{"compound": "Σ3 [1-10] (110)/(114) asymmetrical tilt grain boundary in diamond-structure carbon", "method": "DFT (r2SCAN)", "remark": "may depend on the cell's size", "shortest distance between two carbon atoms [Å]": 1.43}
{"compound": "the Σ83 (119)[1-10] symmetric tilt grain boundary in rock-salt TaC", "method": "DFT (r2SCAN)", "shortest distance between two carbon atoms [Å]": 1.44, "smallest C-Ta interatomic separation [Å]": 2.06, "shortest distance between two tantalum atoms [Å]": 2.89}
{"compound": "gaseous iBu⁺", "system": "singlet, rearranged, cation of: isobutyl radical", "method": "ωB97X-D3(BJ)", "shortest C-C distance [Å]": 1.464, "closest C-H distance [Å]": 1.098}